Calculated properties

compound & system & method & remark & result \\
\hline
aqueous-phase Si–O bond cleavage of Si(NH2)2(OH)–OSiH3 (silicon oxynitride cluster) involving two HF & with 3 extra water molecules treated explicitly, 1 mol L⁻¹ preassembled etchant, via an associative pathway & ωB97M-V/C-PCM//B3LYP-D4 & this method missed its lab check & Gibbs energy of the reactant complex relative to the separated reactants (25 °C) -8.4 kJ/mol; Gibbs energy of the first transition state relative to the separated reactants (Si-F forms and H transfer, 25 °C) 14.9 kJ/mol; Gibbs energy of the first intermediate relative to the separated reactants (adduct, 25 °C) -44.6 kJ/mol; Gibbs energy of the second transition state relative to the separated reactants (2 H transfers, 25 °C) -26.5 kJ/mol; Gibbs energy of the second intermediate relative to the separated reactants (adduct, 25 °C) -61.7 kJ/mol; Gibbs energy of the third transition state relative to the separated reactants (Si-O forms and H transfer, 25 °C) -22.6 kJ/mol \\
acid hydrolysis of the Hf–O bond in the HfO2 cluster model Hf(OH)3-OHf(OH)3 by aqueous H3O⁺ & 4 additional explicit water molecules, 1 M etchant, hydrolysis & r2SCAN-D4/SMD//B3LYP-D4 & this method missed its lab check; includes the metal's uptake of water; the metal may hold too few waters; forms with a further bridge, which can be much lower, were left out & Gibbs energy of the reactant complex relative to the separated reactants (25 °C) -138.8 kJ/mol; Gibbs energy of the transition state relative to the separated reactants (Hf-O breaks, 25 °C) -85.7 kJ/mol; Gibbs energy of the product complex relative to the separated reactants (25 °C) -120.5 kJ/mol \\
aqueous SiF3-OSiH3 + H3PO4 reaction (Si–O cleavage, SiO2 cluster model) & microsolvated by 4 extra waters, 1 mol/L etchant, associative route & PBE0-D3(BJ)/SMD//B3LYP-D4 & this method missed its lab check & Gibbs energy of the reactant complex relative to the separated reactants (25 °C) 20.8 kJ/mol; Gibbs energy of the first transition state relative to the separated reactants (Si-O forms, 25 °C) 24.2 kJ/mol; Gibbs energy of the first intermediate relative to the separated reactants (adduct, 25 °C) 1.3 kJ/mol; Gibbs energy of the second transition state relative to the separated reactants (Si-O forms, 25 °C) 34.7 kJ/mol; Gibbs energy of the second intermediate relative to the separated reactants (adduct, 25 °C) 12.1 kJ/mol; Gibbs energy of the third intermediate relative to the separated reactants (adduct, 25 °C) 22.5 kJ/mol \\
reaction in which aqueous acid, as H3O⁺, hydrolyzes the Hf–N bond of a HfF3-NH2 cluster mimicking an oxidized hafnium nitride surface & 3 additional explicit water molecules, 1 M etchant, hydrolysis & ωB97M-V/C-PCM//B3LYP-D4 & this method missed its lab check; includes the metal's uptake of water; the metal may hold too few waters & Gibbs energy of the reactant complex relative to the separated reactants (25 °C) -195.8 kJ/mol; Gibbs energy of the transition state relative to the separated reactants (Hf-N breaks and H transfer, 25 °C) -158.2 kJ/mol; Gibbs energy of the product complex relative to the separated reactants (25 °C) -216.5 kJ/mol \\
the aqueous oxidation of the Si-Si bond of SiHF-Si on an edge of a ten-atom cage cut from silicon and capped with H, as on a (100) face (a cluster model of silicon) by H2O2 with HF & 3 further explicit waters, etchant at 1 mol/L, its parts already together, multistep oxidation & ωB97M-V/SMD//B3LYP-D4 & this method missed its lab check & Gibbs energy of the reactant complex relative to the separated reactants (25 °C) 21.5 kJ/mol; Gibbs energy of the first transition state relative to the separated reactants (Si-O forms and H transfer, 25 °C) 45.1 kJ/mol; Gibbs energy of the intermediate relative to the separated reactants (adduct, 25 °C) 43.0 kJ/mol; Gibbs energy of the second transition state relative to the separated reactants (Si-O forms, Si-Si breaks, O-O breaks and H transfer, 25 °C) 69.7 kJ/mol; Gibbs energy of the product complex relative to the separated reactants (25 °C) -477.9 kJ/mol \\
H3O⁺-promoted hydrolysis of the Si–F bond of Si(OH)3-F in aqueous acid & no further explicit waters, etchant at 1 mol/L, associative path & r2SCAN-D4/SMD//B3LYP-D4 & this method missed its lab check; with so few waters the separated reactants lie too high, so the etchant seems too reactive & Gibbs energy of the reactant complex relative to the separated reactants (25 °C) 0.2 kJ/mol; Gibbs energy of the first transition state relative to the separated reactants (Si-O forms and H transfer, 25 °C) 51.7 kJ/mol; Gibbs energy of the intermediate relative to the separated reactants (adduct, 25 °C) 28.1 kJ/mol; Gibbs energy of the second transition state relative to the separated reactants (Si-F breaks and H transfer, 25 °C) 133.5 kJ/mol; Gibbs energy of the product complex relative to the separated reactants (25 °C) 84.4 kJ/mol \\
the aqueous cleavage of the Si-C bond of Si(OSiH3)2(OH)-CH3 (a cluster model of a low-k organosilicate) by HF with H3O⁺ & 3 further explicit waters, etchant at 1 mol/L, its parts already together, associative path & PBE0-D3(BJ)/SMD//B3LYP-D4 & this method missed its lab check & Gibbs energy of the reactant complex relative to the separated reactants (25 °C) 20.0 kJ/mol; Gibbs energy of the first transition state relative to the separated reactants (Si-F forms and 3 H transfers, 25 °C) 76.1 kJ/mol; Gibbs energy of the intermediate relative to the separated reactants (adduct, 25 °C) 46.4 kJ/mol; Gibbs energy of the second transition state relative to the separated reactants (Si-C breaks and 2 H transfers, 25 °C) 165.3 kJ/mol; Gibbs energy of the product complex relative to the separated reactants (25 °C) -76.4 kJ/mol \\
scission of the Si-N bond of Si(OH)3-NHSiH3 (a Si3N4 model cluster) by OH⁻ in aqueous solution & 1 extra explicit H2O, etchant concentration 1 mol/L, stepwise via adduct & PBE0-D3(BJ)/SMD//B3LYP-D4 & this method missed its lab check; with so few waters the separated reactants lie too high, so the etchant seems too reactive & Gibbs energy of the reactant complex relative to the separated reactants (25 °C) -27.2 kJ/mol; Gibbs energy of the first transition state relative to the separated reactants (Si-O forms and H transfer, 25 °C) 27.5 kJ/mol; Gibbs energy of the first intermediate relative to the separated reactants (adduct, 25 °C) -8.8 kJ/mol; Gibbs energy of the second transition state relative to the separated reactants (H transfer, 25 °C) 24.1 kJ/mol; Gibbs energy of the second intermediate relative to the separated reactants (adduct, 25 °C) 25.8 kJ/mol; Gibbs energy of the product complex relative to the separated reactants (25 °C) -51.4 kJ/mol \\
aqueous oxidation of the SiHF-Si back bond at an edge site of an H-capped Si10 cluster modelling silicon (100), by peracetic acid with HF & microsolvated by 3 additional waters, 1 M etchant with its components preassociated, oxidation via a stepwise route & PBE0-D3(BJ)/SMD//B3LYP-D4 & this method missed its lab check & Gibbs energy of the reactant complex relative to the separated reactants (25 °C) 21.6 kJ/mol; Gibbs energy of the intermediate relative to the separated reactants (adduct, 25 °C) 50.0 kJ/mol; Gibbs energy of the second transition state relative to the separated reactants (Si-O forms, Si-Si breaks, O-O breaks and H transfer, 25 °C) 65.6 kJ/mol; Gibbs energy of the product complex relative to the separated reactants (25 °C) -466.0 kJ/mol \\
aqueous-phase Si–N bond cleavage of Si(OSiH3)2(NH2)–NHSiH3 (silicon oxynitride cluster) by F⁻ in the presence of NH4⁺ & with 3 extra water molecules treated explicitly, 1 mol L⁻¹ preassembled etchant, via an associative pathway & r2SCAN-D4/SMD//B3LYP-D4 & this method missed its lab check & Gibbs energy of the reactant complex relative to the separated reactants (25 °C) 23.5 kJ/mol; Gibbs energy of the first transition state relative to the separated reactants (Si-F forms, 25 °C) 35.1 kJ/mol; Gibbs energy of the first intermediate relative to the separated reactants (adduct, 25 °C) 18.0 kJ/mol; Gibbs energy of the second transition state relative to the separated reactants (H transfer, 25 °C) 15.0 kJ/mol; Gibbs energy of the second intermediate relative to the separated reactants (adduct, 25 °C) 2.9 kJ/mol; Gibbs energy of the third transition state relative to the separated reactants (Si-O forms, 25 °C) 38.9 kJ/mol \\
aqueous Zr(OH)3-OZr(OH)3 + HF2⁻ reaction (Zr–O cleavage, ZrO2 cluster model) & +1 explicit H₂O, etchant 1 mol/L, metal coordinates the incoming group first & ωB97M-V/SMD//B3LYP-D4 & this method missed its lab check; includes the metal's uptake of water; the metal may hold too few waters; with so few waters the separated reactants lie too high, so the etchant seems too reactive; forms with a further bridge, which can be much lower, were left out & Gibbs energy of the reactant complex relative to the separated reactants (25 °C) -2.2 kJ/mol; Gibbs energy of the first transition state relative to the separated reactants (Zr-F forms, 25 °C) 11.5 kJ/mol; Gibbs energy of the first intermediate relative to the separated reactants (with the bond whole and a new group other than water on the metal, 25 °C) -65.7 kJ/mol; Gibbs energy of the second transition state relative to the separated reactants (Zr-F forms, 25 °C) -43.0 kJ/mol; Gibbs energy of the second intermediate relative to the separated reactants (with the bond whole and a new group other than water on the metal, 25 °C) -123.2 kJ/mol; Gibbs energy of the third transition state relative to the separated reactants (H transfer, 25 °C) -63.5 kJ/mol \\
the aqueous cleavage of the Si-N bond of SiH(OH)2-NHSiH3 (a cluster model of silicon nitride) by H2PO4⁻ & 3 further explicit waters, etchant at 1 mol/L, associative path & r2SCAN-D4/SMD//B3LYP-D4 & this method missed its lab check & Gibbs energy of the reactant complex relative to the separated reactants (25 °C) -2.8 kJ/mol; Gibbs energy of the first transition state relative to the separated reactants (Si-O forms, 25 °C) 53.5 kJ/mol; Gibbs energy of the intermediate relative to the separated reactants (adduct, 25 °C) -0.7 kJ/mol; Gibbs energy of the product complex relative to the separated reactants (25 °C) -34.0 kJ/mol \\
the aqueous oxidation of the Si-Si bond of Si(SiH3)(OH)2-SiH3 (a cluster model of silicon) by H2O2 & no further explicit waters, etchant at 1 mol/L, one-step oxidation & DLPNO-CCSD(T)/CBS//B3LYP-D4 plus ωB97M-V/SMD solvation & this method missed its lab check & Gibbs energy of the reactant complex relative to the separated reactants (25 °C) 22.2 kJ/mol; Gibbs energy of the transition state relative to the separated reactants (2 Si-O bonds form, Si-Si breaks, O-O breaks and H transfer, 25 °C) 114.0 kJ/mol; Gibbs energy of the product complex relative to the separated reactants (25 °C) -547.3 kJ/mol \\
the aqueous cleavage of the Mo-O bond of MoO2(OH)-OMoO2OH (a cluster model of MoO3) by F⁻ & 1 further explicit water, etchant at 1 mol/L, a path on which the metal first binds the new group & ωB97M-V/C-PCM//B3LYP-D4 & this method missed its lab check; includes the metal's uptake of water; the metal may hold too few waters; with so few waters the separated reactants lie too high, so the etchant seems too reactive; forms with a further bridge, which can be much lower, were left out & Gibbs energy of the reactant complex relative to the separated reactants (25 °C) -76.3 kJ/mol; Gibbs energy of the first transition state relative to the separated reactants (Mo-F forms and H transfer, 25 °C) -70.8 kJ/mol; Gibbs energy of the intermediate relative to the separated reactants (with the bond whole and a new group other than water on the metal, 25 °C) -109.6 kJ/mol; Gibbs energy of the second transition state relative to the separated reactants (Mo-O breaks and 2 H transfers, 25 °C) -67.2 kJ/mol; Gibbs energy of the product complex relative to the separated reactants (25 °C) -79.7 kJ/mol \\
H3O⁺-mediated hydrolytic cleavage of the Si-O linkage in Si(CH2Cl)(CH3)2-OSiH3, a cluster model for a silylated oxide or low-k dielectric film, in water & 3 additional explicit water molecules, 1 M etchant, direct pathway without adduct formation & LC-ωPBE-D3(BJ)/SMD//B3LYP-D4 & this method missed its lab check; probably too high, as the hydronium must stay beside the bond & Gibbs energy of the reactant complex relative to the separated reactants (25 °C) 34.3 kJ/mol; Gibbs energy of the transition state relative to the separated reactants (Si-O forms, Si-O breaks and H transfer, 25 °C) 99.0 kJ/mol; Gibbs energy of the product complex relative to the separated reactants (25 °C) 52.9 kJ/mol \\
the aqueous cleavage of the Si-Ge bond of Si(GeH3)(OH)F-GeH3 (a cluster model of SiGe) by water & 3 further explicit waters, in pure water, associative path & PBE0-D3(BJ)/SMD//B3LYP-D4 & this method missed its lab check & Gibbs energy of the reactant complex relative to the separated reactants (25 °C) 6.7 kJ/mol; Gibbs energy of the first transition state relative to the separated reactants (Si-O forms and 2 H transfers, 25 °C) 53.7 kJ/mol; Gibbs energy of the first intermediate relative to the separated reactants (adduct, 25 °C) 55.4 kJ/mol; Gibbs energy of the second transition state relative to the separated reactants (Si-Ge breaks, 25 °C) 66.0 kJ/mol; Gibbs energy of the second intermediate relative to the separated reactants (with the bond broken and a new group on the center, 25 °C) 42.9 kJ/mol; Gibbs energy of the third transition state relative to the separated reactants (2 H transfers, 25 °C) 43.1 kJ/mol \\
the aqueous cleavage of the In-O bond of [In(OH)3-OSi(OH)3]⁻ (a cluster model of a silicate of In) by HCl & 3 further explicit waters, etchant at 1 mol/L, its parts already together, a path on which the metal first binds the new group & ωB97M-V/SMD//B3LYP-D4 & this method missed its lab check; includes the metal's uptake of water; the metal may hold too few waters; forms with a further bridge, which can be much lower, were left out & Gibbs energy of the reactant complex relative to the separated reactants (25 °C) -65.3 kJ/mol; Gibbs energy of the second transition state relative to the separated reactants (2 H transfers, 25 °C) -47.9 kJ/mol \\
aqueous cleavage of the Si-O bond of Si-OH at a bridgehead of the cage Si(OSiH2O)3SiH (a cluster model of SiO2) by OH⁻ & microsolvated by 3 extra waters, 1 mol/L etchant, associative route & LC-ωPBE-D3(BJ)/SMD//B3LYP-D4 & this method missed its lab check & Gibbs energy of the reactant complex relative to the separated reactants (25 °C) -11.6 kJ/mol; Gibbs energy of the first transition state relative to the separated reactants (Si-O forms and H transfer, 25 °C) 53.2 kJ/mol; Gibbs energy of the intermediate relative to the separated reactants (adduct, 25 °C) 7.5 kJ/mol; Gibbs energy of the second transition state relative to the separated reactants (Si-O breaks, 25 °C) 58.1 kJ/mol; Gibbs energy of the product complex relative to the separated reactants (25 °C) -12.3 kJ/mol \\
the aqueous cleavage of the Si-O bond of Si(CH3)2-O in the ring Si(CH3)2O(SiH2O) (a cluster model of a low-k organosilicate) by OH⁻ & 3 further explicit waters, etchant at 1 mol/L, direct path with no adduct & ωB97M-V/SMD//B3LYP-D4 & this method missed its lab check & Gibbs energy of the reactant complex relative to the separated reactants (25 °C) 34.5 kJ/mol; Gibbs energy of the transition state relative to the separated reactants (Si-O forms, Si-O breaks and H transfer, 25 °C) 36.9 kJ/mol; Gibbs energy of the product complex relative to the separated reactants (25 °C) -99.1 kJ/mol \\
the aqueous cleavage of the Si-N bond of Si(OH)3-NHSi(NH2)3 (a cluster model of silicon nitride) by F⁻ & 3 further explicit waters, etchant at 1 mol/L, associative path & ωB97M-V/SMD//B3LYP-D4 & this method missed its lab check & Gibbs energy of the reactant complex relative to the separated reactants (25 °C) 17.0 kJ/mol; Gibbs energy of the first transition state relative to the separated reactants (Si-F forms, 25 °C) 46.7 kJ/mol; Gibbs energy of the first intermediate relative to the separated reactants (adduct, 25 °C) 37.1 kJ/mol; Gibbs energy of the second transition state relative to the separated reactants (2 H transfers, 25 °C) 72.2 kJ/mol; Gibbs energy of the second intermediate relative to the separated reactants (adduct, 25 °C) 44.9 kJ/mol; Gibbs energy of the third transition state relative to the separated reactants (Si-N breaks, 25 °C) 53.2 kJ/mol \\
Si–N bond-breaking reaction of Si(OH)F2-NHSiH3 (a cluster representing silicon nitride) with F⁻ and NH4⁺ in water & with 3 extra water molecules treated explicitly, 1 mol L⁻¹ preassembled etchant, via an associative pathway & LC-ωPBE-D3(BJ)/SMD//B3LYP-D4 & this method missed its lab check & Gibbs energy of the reactant complex relative to the separated reactants (25 °C) 16.8 kJ/mol; Gibbs energy of the first transition state relative to the separated reactants (Si-F forms, 25 °C) 25.7 kJ/mol; Gibbs energy of the first intermediate relative to the separated reactants (adduct, 25 °C) -10.7 kJ/mol; Gibbs energy of the second transition state relative to the separated reactants (2 H transfers, 25 °C) 33.0 kJ/mol; Gibbs energy of the second intermediate relative to the separated reactants (adduct, 25 °C) 15.2 kJ/mol; Gibbs energy of the third intermediate relative to the separated reactants (adduct, 25 °C) 19.4 kJ/mol \\
aq. ClO⁻ oxidation of Si(SiH3)2F-SiH3 (Si-Si bond, Si cluster model) & extra explicit H2O: 3, etchant: 1 mol/L, reaction type: multistep oxidation & ωB97M-V/SMD//B3LYP-D4 & this method missed its lab check & Gibbs energy of the reactant complex relative to the separated reactants (25 °C) 31.3 kJ/mol; Gibbs energy of the intermediate relative to the separated reactants (adduct, 25 °C) -0.2 kJ/mol; Gibbs energy of the second transition state relative to the separated reactants (Si-O forms, Si-Si breaks and O-Cl breaks, 25 °C) 33.3 kJ/mol; Gibbs energy of the product complex relative to the separated reactants (25 °C) -490.0 kJ/mol \\
aqueous GeH2(OH)-SeGeH3 + HBr reaction (Ge–Se cleavage, GeSe cluster model) & direct reaction with 1 M pre-associated etchant without forming an adduct, 3 extra explicit solvent waters & ωB97M-V/C-PCM//B3LYP-D4 & this method missed its lab check & Gibbs energy of the reactant complex relative to the separated reactants (25 °C) 10.9 kJ/mol; Gibbs energy of the product complex relative to the separated reactants (25 °C) 43.4 kJ/mol \\
splitting of Si(CH3)(OH)2–OSiH3 (a cluster mimicking low-k organosilica) at the Si–O bond by OH⁻ under aqueous conditions & microsolvated by 2 extra waters, 1 mol/L etchant, associative route & PBE0-D3(BJ)/SMD//B3LYP-D4 & this method missed its lab check & Gibbs energy of the reactant complex relative to the separated reactants (25 °C) -18.7 kJ/mol; Gibbs energy of the first transition state relative to the separated reactants (Si-O forms, 25 °C) 41.5 kJ/mol; Gibbs energy of the intermediate relative to the separated reactants (adduct, 25 °C) 22.2 kJ/mol; Gibbs energy of the second transition state relative to the separated reactants (Si-O breaks, 25 °C) 32.3 kJ/mol; Gibbs energy of the product complex relative to the separated reactants (25 °C) -28.1 kJ/mol \\
acid hydrolysis of the Mo–O bond in the MoO3 cluster model MoO2(OH)-OMoO2OH by aqueous H3O⁺ & 4 additional explicit water molecules, 1 M etchant, hydrolysis & ωB97M-V/SMD//B3LYP-D4 & this method missed its lab check; includes the metal's uptake of water; the metal may hold too few waters; forms with a further bridge, which can be much lower, were left out & Gibbs energy of the reactant complex relative to the separated reactants (25 °C) 12.1 kJ/mol; Gibbs energy of the transition state relative to the separated reactants (Mo-O breaks, 25 °C) 42.8 kJ/mol; Gibbs energy of the product complex relative to the separated reactants (25 °C) 24.6 kJ/mol \\
the aqueous cleavage of the Si-As bond of SiH2(OH)-AsH2 (a cluster model of arsenic-doped silicon) by F⁻ with NH4⁺ & 3 further explicit waters, etchant at 1 mol/L, its parts already together, associative path & ωB97M-V/C-PCM//B3LYP-D4 & this method missed its lab check & Gibbs energy of the reactant complex relative to the separated reactants (25 °C) 22.2 kJ/mol; Gibbs energy of the first transition state relative to the separated reactants (Si-F forms, 25 °C) 38.4 kJ/mol; Gibbs energy of the first intermediate relative to the separated reactants (adduct, 25 °C) 24.4 kJ/mol; Gibbs energy of the second transition state relative to the separated reactants (Si-As breaks, 25 °C) 25.9 kJ/mol; Gibbs energy of the second intermediate relative to the separated reactants (with the bond broken and a new group on the center, 25 °C) 11.7 kJ/mol; Gibbs energy of the third transition state relative to the separated reactants (H transfer, 25 °C) 13.0 kJ/mol \\
splitting of the Ge–N bond of GeF3-NH2 (a molecular model of the oxidised surface of germanium nitride) on reaction with HCl in water & with 3 extra water molecules treated explicitly, 1 mol L⁻¹ preassembled etchant, via an associative pathway & r2SCAN-D4/SMD//B3LYP-D4 & this method missed its lab check & Gibbs energy of the reactant complex relative to the separated reactants (25 °C) 25.1 kJ/mol; Gibbs energy of the first intermediate relative to the separated reactants (adduct, 25 °C) -25.2 kJ/mol; Gibbs energy of the second intermediate relative to the separated reactants (adduct, 25 °C) -44.7 kJ/mol; Gibbs energy of the third transition state relative to the separated reactants (Ge-O forms, 25 °C) -40.3 kJ/mol; Gibbs energy of the third intermediate relative to the separated reactants (adduct, 25 °C) -93.5 kJ/mol; Gibbs energy of the fourth transition state relative to the separated reactants (Ge-N breaks and 3 H transfers, 25 °C) -11.9 kJ/mol \\
aqueous cleavage of the Si-Si bond of Si(OH)-Si at a corner of a ten-atom cage cut from silicon and capped with H, as on a (111) face (a cluster model of silicon) by HF with H3O⁺ & with 3 extra water molecules treated explicitly, 1 mol L⁻¹ preassembled etchant, via an associative pathway & ωB97M-V/C-PCM//B3LYP-D4 & this method missed its lab check & Gibbs energy of the reactant complex relative to the separated reactants (25 °C) 26.3 kJ/mol; Gibbs energy of the first transition state relative to the separated reactants (Si-F forms and H transfer, 25 °C) 89.0 kJ/mol; Gibbs energy of the intermediate relative to the separated reactants (adduct, 25 °C) 82.1 kJ/mol; Gibbs energy of the second transition state relative to the separated reactants (Si-Si breaks and 3 H transfers, 25 °C) 126.9 kJ/mol; Gibbs energy of the product complex relative to the separated reactants (25 °C) -66.4 kJ/mol \\
the aqueous cleavage of the Si-Si bond of Si(OH)3-SiH2F (a cluster model of silicon) by F⁻ & 3 further explicit waters, etchant at 1 mol/L, associative path & ωB97M-V/SMD//B3LYP-D4 & this method missed its lab check & Gibbs energy of the reactant complex relative to the separated reactants (25 °C) 13.3 kJ/mol; Gibbs energy of the first transition state relative to the separated reactants (Si-F forms, 25 °C) 25.3 kJ/mol; Gibbs energy of the intermediate relative to the separated reactants (adduct, 25 °C) 16.6 kJ/mol; Gibbs energy of the second transition state relative to the separated reactants (Si-Si breaks and H transfer, 25 °C) 43.9 kJ/mol; Gibbs energy of the product complex relative to the separated reactants (25 °C) -99.1 kJ/mol \\
Si-C scission of Si(OH)3-CF3 by undissociated HF in water, modelling a low-k film before or after plasma exposure & microsolvated by 3 extra waters, 1 mol/L etchant, associative route & PBE0-D3(BJ)/SMD//B3LYP-D4 & this method missed its lab check & Gibbs energy of the reactant complex relative to the separated reactants (25 °C) 11.8 kJ/mol; Gibbs energy of the first transition state relative to the separated reactants (Si-F forms and 2 H transfers, 25 °C) 33.0 kJ/mol; Gibbs energy of the intermediate relative to the separated reactants (adduct, 25 °C) 5.2 kJ/mol; Gibbs energy of the second transition state relative to the separated reactants (Si-C breaks and 3 H transfers, 25 °C) 84.6 kJ/mol; Gibbs energy of the product complex relative to the separated reactants (25 °C) -122.5 kJ/mol \\
aqueous cleavage of the Si-O bond of SiF-O at a corner of the cube Si8O12, whose other corners bear H (a cluster model of SiO2) by HF with H3O⁺ & with 3 extra water molecules treated explicitly, 1 mol L⁻¹ preassembled etchant, via an associative pathway & ωB97M-V/SMD//B3LYP-D4 & this method missed its lab check & Gibbs energy of the reactant complex relative to the separated reactants (25 °C) 35.1 kJ/mol; Gibbs energy of the first transition state relative to the separated reactants (Si-F forms and H transfer, 25 °C) 75.7 kJ/mol; Gibbs energy of the intermediate relative to the separated reactants (adduct, 25 °C) 60.0 kJ/mol; Gibbs energy of the second transition state relative to the separated reactants (Si-O breaks and H transfer, 25 °C) 63.3 kJ/mol; Gibbs energy of the product complex relative to the separated reactants (25 °C) 22.4 kJ/mol \\
aqueous cleavage of the Si-O bond of Si(OH)-O at a corner of the cube Si8O12, whose other corners bear H (a cluster model of SiO2) by HF with H3O⁺ & with 3 extra water molecules treated explicitly, 1 mol L⁻¹ preassembled etchant, via an associative pathway & ωB97M-V/C-PCM//B3LYP-D4 & this method missed its lab check & Gibbs energy of the reactant complex relative to the separated reactants (25 °C) 31.4 kJ/mol; Gibbs energy of the first transition state relative to the separated reactants (Si-F forms and H transfer, 25 °C) 85.8 kJ/mol; Gibbs energy of the intermediate relative to the separated reactants (adduct, 25 °C) 80.4 kJ/mol; Gibbs energy of the product complex relative to the separated reactants (25 °C) 7.8 kJ/mol \\